compound & symmetry & system & functional & lowest optical phonon at the zone centre (negative if imaginary) [cm⁻¹] \\
\hline
TaWS4 & P-6m2 & - & rVV10 & 23.56 \\
KGdTe2 & R-3m & +1.6% uniaxial strain parallel to [0001] & HSE06 & 81.00 \\